Computed values

Within r2SCAN meta-GGA, Mn₂Co₂Ir₂AlSi in P4̄m2 is found to have a heat of formation of -0.59 eV per atom.

ScMnRuAl in F4̄3m was studied in r2SCAN meta-GGA, where its maximum sphere-projected spin moment equals 3.65 μ_B.

C₁₆H₁₂F₃NO₄S in P1̄ was studied in r2SCAN+rVV10, where its n(N 2p) per atom summed over filled states equals 3.6, its occupied N 2p band center relative to the valence band maximum equals -5.70 eV, its n(S 3p) per atom summed over filled states equals 1.6, its occupied S 3p band center relative to the valence band maximum equals -7.42 eV, its n(F 2p) per atom summed over filled states equals 5.3 and its occupied F 2p band center relative to the valence band maximum equals -6.08 eV.

ordered HfGa₁.₅Al₁.₅ in Pmmm was studied in r2SCAN meta-GGA, where its heat of formation equals -0.39 eV per atom.